DFT results

Within PBE, the (001) gallium-I surface (7.0 Å slab) is found to have a ⟨d$_{NN}$⟩ of 2.756 Å, a z$_{max}$ − z$_{min}$ of the slab's atomic positions of 4.778 Å and a closest atom–atom distance of 2.727 Å.

the (11$\bar{2}$0) wurtzite SiGe surface (H-terminated 5.9 Å slab) was studied in r2SCAN, where its E$_{surf}$ with the bulk solid and H$_2$ molecules as reference states equals 0.237 J m-2.